Cd2Hg3Te7Zn2 (space group Cm), neutral tellurium-site vacancy (site 2 of 7), 42-site supercell, all Δμ = 0 relative to the elemental phases | hybrid DFT (HSE06) (remark: doubtful: it includes the strain energy of another functional's geometry) | formation enthalpy: 1.6 eV
IrLaRhSb2 (space group P4/nmm), (100)-oriented surface, 6.8 Å thick film | DFT (PBEsol) | surface energy: 1.1 J/m^2
HfPd9Zn2 (space group P4/mmm) | HSE12s | density of states N(E) averaged over approximately EF ± 0.4 eV: 0.577 states/eV per atom
RuTa11 (space group Immm), (001)-oriented surface, 20.6 Å thick film | hybrid DFT (HSE06) | calculated E_gap: 0.0 eV
InLa2Pd2 (space group P4/mbm), neutral lanthanum on the palladium site, periodic cell with 30 atoms | DFT (PBEsol) | density of states N(E) averaged over approximately EF ± 0.4 eV: 0.721 states/eV per atom
Ba2Zr3O8 (space group C2/m), Ta substituting for Zr (site 1 of 2), 1 in 6 | hybrid DFT (HSE06) | calculated maximum bandgap in the neighbourhood of the Fermi energy: 5.082 eV | calculated gap between the highest occupied and lowest unoccupied levels: 0.000 eV
Ni2Pt3Sc (space group Cmmm) | DFT (r2SCAN) | mean Pt–neighbor distance (6 nearest neighbors): 2.585 Å
LiO2RbZn (space group I-4m2), (100)-oriented surface, 3.5 Å thick film | DFT (r2SCAN) | CBM depth below vacuum: 1.7 eV
SnTi2 (space group I4/mmm), (001)-oriented surface, 18.0 Å thick film | BEEF-vdW | surface energy: 2.7 J/m^2
Co3GaZr8 (space group P422) | DFT-LDA | density of states N(E) averaged over approximately EF ± 0.4 eV: 1.291 states/eV per atom
Ga2STe (space group C2/m) | PET-OMAD-S+D3(BJ) (machine-learned potential) | lowest zone-center optical phonon frequency (negative if imaginary): 49.82 cm⁻¹
Mo5TaW4 (space group P4/mmm), (101)-oriented surface, 6.2 Å thick film | DFT (r2SCAN) | mean NN distance: 2.576 Å | z_max − z_min of the slab's atomic positions: 5.322 Å | minimum distance between any two atoms: 2.541 Å
AgGaTe3Zn (space group Cm), (010)-oriented surface, 6.5 Å thick film | hybrid DFT (HSE06) | surface energy: 0.2 J/m^2
B2O6RaSn (space group R-3) | hybrid DFT (HSE06) | unit-cell parameter a: 5.067 Å | lattice parameter c: 18.05 Å
ScHfN2 (space group P63/mmc), neutral N vacancy, 32-atom cell, from the pure elements | r2SCAN+SOC (remark: doubtful: it includes the strain energy of another functional's geometry) | formation enthalpy: 4.1 eV
GaPuRh (space group P31m) | DFT (PBEsol) (remark: not the ground state) | density of states N(E) averaged over approximately EF ± 0.4 eV: 2.149 states/eV per atom | spin polarisation in the vicinity of the Fermi level: 69.57 % | maximum local spin moment: 4.670 μB